We ran HSE06 on r2SCAN+rVV10 geometries on charge-compensated Gd-doped tetragonal Hf0.5Zr0.5O2 (P42/nmc) with Gd on 6.25% of cation sites and vacancies on 1.56% of O sites (clamped to the polar phase's (111) plane at 0% biaxial strain, in its own lowest orientation, one quasi-random Hf15Zr15Gd2O63 cell) (remark: the same calculation in r2SCAN+rVV10 missed its lab check; the tetragonal cell is distorted, and is tetragonal only on average) and found that its energy relative to the polar orthorhombic Pca2_1 film is 17.7 meV per formula unit. We ran HSE06 on r2SCAN+rVV10 geometries on the polar o-phase of HfO2 (Pca2₁) (clamped to the polar phase's (001) plane at -1% biaxial strain, in its own lowest orientation) (remark: not checked against measurements) and found that its energy relative to the polar orthorhombic Pca2_1 film is 0.0 meV per formula unit.